Compound & Space group & Case & Method & Remark & Result \\
\hline
bare α-Al$_2$O$_3$ (0001) substrate & - & S atom (in F3S; bonded to 3 F, and to O of the surface) of reacted SF4 (split into F3S (on O) and F (on Al)), adsorbate coverage of 0.73 per nm² & HSE06 ΔSCF on r2SCAN+rVV10 geometries & its lab check passed, but had no case like this; other products may be lower; less sure, as electrons probably drifted into a level that the hole pulls down; functionals disagree widely & E$_B$(S 2p3/2) (adsorbate-free surface E$_{vac}$ = 0, calibrated to one experimental line) 175.54 eV \\
reaction of [B(C$_4$H$_4$O$_6$)(OH)] with H$_2$O in water to give [B(C$_4$H$_4$O$_6$)(OH)$_2$]⁻ and H⁺ & - & ligand, in any protonation state: L-tartrate & LC-ωPBE-D3(BJ)/SMD//B3LYP-D4 with no outer waters and a literature proton hydration energy & the same calculation in ωB97M-V/SMD missed its lab check; the method's mean absolute error on like measurements is 4.1 log units & pK_a at 25 °C 1.1 \\
H$_2$O* → OH* + H* on Ru(10$\bar{1}$5) with 0.6 p-cymene molecules per nm² preadsorbed & - & 1.69 nm² cell, cymene: p-cymene & rev-vdW-DF2 & this method missed its lab check on clean surfaces' barriers; the search may have missed a lower arrangement of the layer & intrinsic activation energy of the surface step, from the adsorbed reactant 0.68 eV; activation barrier for the back reaction starting from separately adsorbed products 1.57 eV \\
cubic rhodium aluminide & No. 221 & vacancy-assisted osmium migration, Os on an Al site next to an Al vacancy, the lowest-energy complex having Os shifted to Rh's site, μ limits set by elemental references or spontaneous vacancies, other phases excluded & RPBE on r2SCAN geometries & the same calculation in r2SCAN missed its lab check; an upper bound; diffusion in real samples may be far faster & Rh-rich activation energy for diffusion via equilibrium vacancies 1.72 eV; Al-rich activation energy for diffusion via equilibrium vacancies 3.31 eV \\
polar o-phase (Pca21) Hf$_{0.5}$Zr$_{0.5}$O$_2$ (001) film with 6 layers of metal ions and vacuum on both sides & - & polar axis c, Hf and Zr in alternate planes, 1×2 cell, with 2 × (OH⁻ added on the positive face and H⁺ added on the negative face), doped with 1 Ta for Hf and 1 N for O per 53 Å² cell, dopants in the middle layers & r2SCAN+rVV10 & not checked against measurements; sensitive to the arrangement of H; its sign can depend on which middle layer the dopants took & change in E$_{vac}$(positive polar face) − E$_{vac}$(negative polar face) due to doping -0.06 eV \\
bare wurtzite ZnO(10-10) & - & ordered monolayer of the carboxylic acid C7H5F9O2 (R-COOH → RCOO* + H*, R = 1H,1H,2H,2H-perfluorohexyl, H* on a surface anion), 2.39 molecules per nm², 2 per cell & rev-vdW-DF2 & this kind of calculation missed its lab check; such tilts were far too large & average tail tilt angle from the surface normal 58 ° \\
hexagonal molybdenum(IV) telluride & - & lithium replacing molybdenum (LiMo), chemical potentials referenced to the elemental phases & HSE06 & a hybrid suits this metal reservoir poorly; not checked against measurements & E$_{form}$ (E$_F$ at midgap) 2.31 eV; equilibrium charge state for a mid-gap Fermi level -1 e; formation energy at the VBM for charge state 0 2.60 eV; formation energy at the VBM for charge state -1 2.92 eV; formation energy at the VBM for charge state -2 3.83 eV; formation energy at the VBM for charge state -3 4.89 eV \\
aqueous H$_2$O$_2$ etch step on an oxidized Zr nitride surface (cluster Zr(OH)$_3$-NHZr(OH)$_3$, Zr-N bond broken, O-O bond kept) & - & pathway with the entering group first bound to the metal, at 1 M etchant with 3 more explicit waters & LC-ωPBE-D3(BJ)/SMD//B3LYP-D4 & this method missed its lab check; in ωB97M-V/SMD it lies below a neighboring minimum, so is no barrier from that side; includes the metal's uptake of water; the metal may hold too few waters; forms with a further bridge, which can be much lower, were left out & Gibbs free energy of TS3 (H transfer) relative to the separated reactants at 25 °C -159.1 kJ mol⁻¹ \\
the aqueous cleavage of the Si-N bond of Si(CH2SiH3)(OH)2-NHSiH3 (a cluster model of SiCN) by water (helped by NH3) & - & 3 further explicit waters, etchant at 1 mol/L, associative path & LC-ωPBE-D3(BJ)/SMD//B3LYP-D4 & this method missed its lab check & reactant-complex free energy at 25 °C, referenced to the free reactants 17.5 kJ mol⁻¹; free energy of TS1 (Si–O formation with H transfer) relative to the isolated reactants at 25 °C 64.1 kJ mol⁻¹; ΔG of the first intermediate (adduct) vs. separated reactants at 25 °C 60.1 kJ mol⁻¹; G$_{rel}$ of the 2nd TS (H transfer, 25 °C, reference: reactants at infinite separation) 72.1 kJ mol⁻¹; Gibbs energy ΔG of the 2nd intermediate (addition complex) relative to the infinitely separated reactants at 25 °C 35.6 kJ mol⁻¹; relative Gibbs energy of the post-reaction complex (25 °C, separated reactants as zero) -14.1 kJ mol⁻¹ \\
[Y(C$_4$H$_5$O$_6$)(H$_2$O)$_6$]²⁺(aq) & - & dodecahedral, singlet, ligand bound by 1 alcohol OH and 1 carboxyl O, protonated at alcohol O, carboxyl O and coordinated alcohol O; ligand, in any protonation state: L-tartrate & ωB97M-V/SMD//B3LYP-D4 with no outer waters & - & Y IAO atomic charge 1.48 e; total IAO partial charge on L-tartrate -0.57 e; average IAO charge per water ligand 0.18 e; max q$_{IAO}$(H) 0.438 e \\
single Sb adatom at a type-A step edge (square microfacet) of Ir(111) & - & - & PBEsol & the same calculation in r2SCAN+rVV10 missed its lab check on barriers & upper-terrace diffusion barrier (hopping) 0.321 eV; step-edge diffusion barrier (hopping along the step's foot) 0.728 eV; activation energy for hopping down over the step edge, starting at the upper edge 0.241 eV; Ehrlich–Schwoebel barrier for hopping (step-descent saddle energy minus terrace saddle energy) -0.136 eV \\
rutile titanium(IV) oxide & No. 136 & technetium replacing titanium (TcTi), charge -2, spin 3/2, about Cs symmetry, nucleus: O with 3 Ti at 1.87 to 2.03 Å, 4.58 Å from the atom with the most spin & PBEsol on HSE06 geometries & this charge is never the stable one & ¹⁷O hyperfine coupling (A$_{xx}$ + A$_{yy}$ + A$_{zz}$)/3 1.52 MHz; ¹⁷O anisotropic HFCC A$_{aniso}$ (A∥ = A$_{iso}$ + 2A_aniso) -0.71 MHz; spin density integrated over the atom's Voronoi cell 0.012 electrons \\
the reaction SiCl4* → SiCl3* + Cl* on Si-terminated IrSi(011) (axes b < a < c) precovered with 7.6 Cl per nm² & - & 1.57 nm² cell & optB88-vdW//rev-vdW-DF2 & the same calculation in rev-vdW-DF2 missed its lab check on clean surfaces' barriers; the barrier may be too high, as the path starts above the reactants' lowest state; the layer rearranges into a higher form than its reference, and a lower one may exist & intrinsic activation energy of the surface step, from the adsorbed reactant 2.59 eV; apparent activation energy relative to the gas-phase reactant 2.11 eV; ΔE$_a$,app (covered − clean), with gas-phase reference states 1.78 eV \\
intermediate in the aqueous cleavage of the Si-Si bond of SiF3-SiH2SiH3 (a cluster model of silicon) by water & - & 3 further explicit waters, in pure water, associative path; at this point: adduct & ωB97M-V/SMD//B3LYP-D4 & - & Wiberg index of the scissile Si–Si bond to the leaving group 0.88; IAO atomic charge at the Si centre 1.67 e; intrinsic atomic orbital (IAO) charge of the departing silicon 0.09 e; Wiberg index of the Si–O bond just formed 0.66 \\
amorphous indium-gallium oxide (2:1 In:Ga) & - & O atom (bonded to 3 In and 1 Ga at 1.91 to 2.38 Å), defect-free quenched configuration #5 & r2SCAN with semicore states & such values missed their lab check; a learned potential made the glass & ¹⁷O NMR quadrupolar coupling parameter C_Q -2.21 MHz \\
magnesium monoxide & - & platinum replacing magnesium (PtMg), charge -1, spin 1/2, about D4h symmetry, nucleus: O with 5 Mg at 1.89 to 2.08 Å, 2.45 Å from the atom with the most spin, mean of 2 alike & HSE06 & - & ¹⁷O hyperfine coupling (A$_{xx}$ + A$_{yy}$ + A$_{zz}$)/3 16.3 MHz; ¹⁷O anisotropic HFCC A$_{aniso}$ (A∥ = A$_{iso}$ + 2A_aniso) 1.33 MHz; nuclear quadrupole coupling constant of ¹⁷O 0.95 MHz; quadrupole asymmetry parameter 0.00; spin density integrated over the atom's Voronoi cell -0.016 electrons; net s-electron spin within the atom's projector augmented-wave sphere -0.002 electrons \\
one Si atom on free-standing monolayer 1H-MoS$_2$ with a double S vacancy spanning both faces at minimum separation & - & - & r2SCAN+rVV10 & r2SCAN+rVV10 missed the one such barrier measured; bonds of the sheet break open; only between two bound sites, not for getting free; assumes that the spin changes freely & barrier to cross the sheet from the site where it first adsorbs 2.48 eV \\
a single N adatom on monolayer 1T-SnS2 & - & - & rev-vdW-DF2 & not checked against measurements; the adatom is metastable, as it's lower once it enters or rearranges the surface & ΔE$_{ads}$ from the free atom (negative = exothermic) -2.615 eV \\
one Ta interstitial in FSG (SiOF) with 7% F & - & q = +1, E$_F$ = E$_g$/2 above the VBM, average of the lowest-energy sites of all cells & HSE06 on r2SCAN geometries & not checked against measurements; the glass is a bond-switching model & solution energy with a gas-phase Ta atom as reference -3.88 eV \\
wurtzite beryllium monoxide & - & interstitial hydrogen (H$_{i}$), M$_{tot}$ = 0 μ_B at q = +1, M$_{tot}$ = 1 μ_B at q = 0, metastable state at q = +1 & HISS & one charge is never the lowest (negative U); such values missed their lab check & E$_{opt}$ (vertical), electron photoionization to the conduction band from charge 0 8.70 eV; vertical emission energy for radiative capture of a hole by the defect in charge state 0 2.14 eV; vertical valence-band-to-defect transition energy, initial charge +1 10.82 eV \\
wurtzite-structure GaN containing 4.17 at.% beryllium and 4.17 at.% hafnium relative to total cations & - & zero stress, single Ga$_{44}$Be$_2$Hf$_2$N$_{48}$ SQS, monodomain state & LDA & not checked against measurements & elastic stiffness C$_{11}$ 352 GPa; elastic stiffness C$_{12}$ 138 GPa; elastic stiffness C$_{13}$ 107 GPa; elastic stiffness C$_{33}$ 384 GPa; elastic stiffness C$_{44}$ 92 GPa \\
Pt(MeCp)Me3 adsorbed on bare Si(100), with buckled dimers (p(2×2)) & - & not dissociated, surface concentration 0.85E14 cm-2 & RPBE-D3//r2SCAN+rVV10 & the same calculation in r2SCAN+rVV10 missed its lab check; partly dissociated, with a bond stretched by over 18%; at best metastable, as a reacted form is lower in r2SCAN+rVV10 & adsorption energy, defined as E(adsorbate/surface) − E(surface) − E(free adsorbate) -2.65 eV \\
N at the Cu(001)/TiN(001) coincidence interface & - & one impurity atom per 0.83 nm², near-coincidence match of 13:9 surface cells, in-plane rotation 33.7°, misfit accommodated by straining TiN 1.5% and 1.5% & PBEsol & the same calculation in r2SCAN missed its lab check; an idealized interface, with no sites tried inside the TiN & Rice-Wang change in work of separation per solute atom, solute on the TiN fracture surface (negative if embrittling) 0.44 eV \\
amorphous In-Ga oxide (In:Ga = 3:1) & - & In atom (bonded to 5 O; 3.47 Å from the defect) at an O vacancy (charge +2; the missing O was bonded to 4 In; nearest metals In at 2.5 Å, In at 2.6 Å, In at 2.7 Å, In at 2.8 Å and Ga at 2.9 Å) & LAK on r2SCAN geometries & such values missed their lab check, which had only other elements; a learned potential made the glass & ¹¹⁵In NMR quadrupolar coupling parameter C_Q -144 MHz \\